{"compound": "In2Pd3Sc", "space_group": "#123", "method": "DFT-r2SCAN", "ε_2^inter(0.5 eV)": 28, "ε_2^inter(0.75 eV)": 36, "ε_2^inter(1 eV)": 20, "ε_2^inter(1.25 eV)": 19, "ε_2^inter(1.5 eV)": 14, "ε_2^inter(2 eV)": 13}
{"compound": "SrAg3Cs4F12", "space_group": "#229", "method": "DFT-r2SCAN", "density of electronic states at ε_F [per eV per atom]": 0.12}
{"compound": "AuPd12Cr3", "space_group": "#123", "method": "DFT-r2SCAN", "heat of formation [eV per atom]": -0.14}
{"compound": "KAuS2", "space_group": "P4/mbm", "method": "r²SCAN+rVV10", "average Bader charge of K [e]": 0.82, "average Bader charge of Au [e]": 0.35, "average Bader charge of S [e]": -0.59}